Calculated properties

| Compound | Case | Theory | Remark | O 1s binding energy (referenced to the vacuum level of the adsorbate-free surface, calibrated to one measured line) [eV] | O 1s binding energy shift relative to the substrate peak [eV] |
|---|---|---|---|---|---|
| a-SiO2 functionalized with OH at 4.1 groups/nm² | O atom (in C7H9O2Si; bonded to H and Si; accepting an H bond from O) of the adsorbed product of the step O-SiPh(OMe)2* + H2O → O-SiPh(OH)(OMe)* + MeOH (earlier: SiPh(OMe)3 binds at O-H and loses OMe as MeOH), adsorbed at an areal density of 0.69/nm² | HSE06 ΔSCF on r2SCAN+rVV10 geometries | its lab check passed, but had no case like this; one small patch, and a learned potential made the glass; the surface is metastable, as it has a lower form; the product may have lower forms | 539.07 | 0.90 |